Simulation summary

Q: What does SevenNet-l3i5 (machine-learned potential) give for NbSi3C2Ge2 in P-4m2 (remark: without LO-TO splitting)?
A: The highest-frequency Γ mode without LO–TO splitting is 850 cm⁻¹.

Task: estimate the PBEsol result for Fe7Ir in I4/mmm.
Answer: lattice constant a 4.020 Å, c lattice constant 11.44 Å, theoretical density 10.48 g/cm^3 and average nearest-neighbor distance 2.452 Å

Task: estimate the r2SCAN result for SrNiO3 in P63mc ((11-20)-plane biaxial strain: -2.25%) (remark: doubtful).
Answer: mh* (harmonic average over directions) 4.029 m₀

Task: estimate the HSE06 result for NiWAs2 in P63/mmc.
Answer: lowest Γ-point phonon frequency excluding acoustic modes (imaginary reported as negative) 75.10 cm⁻¹